Calculated properties

Formula	System	Functional	Remark	Result
surface reaction CCHC(C)CHCHCC_ads → CCHCCHCHCC_ads + C_ads over Ru(0001)	-	r2SCAN+rVV10//rev-vdW-DF2	not checked against measurements	reaction energy with each species adsorbed separately -0.14 eV
amorphous GeO2	reaction Ge-O + HF → Ge-F + H-O of one molecule with one Ge-O bond, lowest found in a search over such bonds	PBE0-D3(BJ) on r2SCAN+rVV10 geometries	the same calculation in r2SCAN+rVV10 missed its lab check on reaction energies; a learned potential made the glass	Δ_rE relative to the infinitely separated molecule and glass, negative if exoergic -0.83 eV
the reaction SiHCH3* → SiCH3* + H* on Si-terminated TiSi(210) (axes b < c < a)	-	r2SCAN+rVV10//rev-vdW-DF2	not checked against measurements	reaction energy with each species adsorbed separately 0.44 eV
hydrogen-terminated silicon (111) with one Si-H bond per top-layer atom	etch step (*Si)3Si• + Br2(g) → (*Si)3SiBr + Br(g) (the dangling bond taking Br from Br2), 1.15 nm² cell	RPBE//r2SCAN+rVV10	not checked against measurements; without the halogen atom's spin-orbit coupling	ΔE_rxn with reactants and products at infinite separation -1.12 eV; final-state energy relative to the separated reactants (products still adsorbed) -1.35 eV
reaction of surface-bound H₂O with one bromine adatom that leaves HBr and OH adsorbed on the Mo/N-terminated (001) face of beta-phase Mo₂N	-	RPBE//rev-vdW-DF2	not checked against measurements	reaction energy with each species adsorbed separately 1.47 eV
SiO₂(101) (α-cristobalite, 4.9 single silanols/nm²)	reaction O-SiH(NMe2)2* + NH2 → O-Si(NMe2)2* + NH3 (hydrogen abstraction by a radical; following O-H* + SiH(NMe2)3 → O-SiH(NMe2)2* + HNMe2; the grafted Si is bonded to one O of the surface), 1.63 nm² cell	HSE06-D3(BJ)//r2SCAN+rVV10 with a CCSD(T) cluster correction	not checked against measurements	reaction energy with reactants and products at infinite separation -0.56 eV; energy change on going from infinitely separated reactants to surface-bound products, before any desorb -1.11 eV; energy change on desorption of the product molecule (adsorbed → gas) 0.55 eV
amorphous Ta3N5	reaction Ta-N + HF → Ta-F + H-N of one molecule with one Ta-N bond, mean over 3 typical bonds	PBE0-D3(BJ) on r2SCAN+rVV10 geometries	the same calculation in r2SCAN+rVV10 missed its lab check on reaction energies; a learned potential made the glass; the search is unsure in glasses with a metal; many such bonds gave no path; at some sites the attacked bond doesn't fully break; at some sites the search may have missed a lower form	Δ_rE relative to the infinitely separated molecule and glass, negative if exoergic -0.02 eV
dissociation of adsorbed SiFCH₃ into SiCH₃* and F* on Si-terminated NiSi₂(111)	-	r2SCAN+rVV10//rev-vdW-DF2	not checked against measurements	reaction energy with each species adsorbed separately -0.32 eV
the reaction Ni(tmeda)Cl* + AlH3Cl* → NiH(tmeda)Cl* + AlH2Cl* on Al/Ni-terminated NiAl(110)	tmeda: tetramethylethylenediamine	RPBE//rev-vdW-DF2	this method puts whole depositions too far uphill	reaction energy with each species adsorbed separately -0.35 eV
reaction Cu(hfac)* + H* → Cu* + Hhfac* on Al-terminated θ-CuAl2(001)	Hhfac: hexafluoroacetylacetone (enol), hfac: hexafluoroacetylacetonate	r2SCAN+rVV10//rev-vdW-DF2	this method puts whole depositions too far uphill; the surface itself rearranges	reaction energy with each species adsorbed separately 0.27 eV
CHCH(O)CHC* → CCHCH(C)O* + H* on Ir(111)	-	rev-vdW-DF2	not checked against measurements	reaction energy with each species adsorbed separately 0.01 eV
loss of one F atom from adsorbed AlCl₃F to the Al/Ir-terminated IrAl(110) surface, leaving AlCl₃* and F*	-	rev-vdW-DF2	this method puts whole depositions too far uphill	reaction energy with each species adsorbed separately 0.30 eV
AlN(0001) with 75% of the surface Al atoms bearing NH₂ and 25% bearing NH₃	reaction N-H* + MoO2Br2 → N-MoOBr2(OH)*, 1.00 nm² cell	optB88-vdW//r2SCAN+rVV10	not checked against measurements; other bonds change too; the polar slab has an unscreened field	ΔE_r for forming the adsorbed products from the non-interacting reactants, with the surface annealed -0.91 eV
NH₂NH* → NHNH* + H* on Mo(111)	-	r2SCAN+rVV10//rev-vdW-DF2	not checked against measurements	reaction energy with each species adsorbed separately -0.23 eV
the reaction HCl* + O* → OH* + Cl* on Al/Co-terminated CoAl(110)	-	optB88-vdW//rev-vdW-DF2	not checked against measurements	reaction energy with each species adsorbed separately -1.26 eV
reaction Mo(N(CH3)2)4* → Mo(CH3NCH2)(N(CH3)2)3* + H* on Si-terminated tetragonal MoSi2(112)	-	RPBE//rev-vdW-DF2	this method puts whole depositions too far uphill	reaction energy with each species adsorbed separately -0.84 eV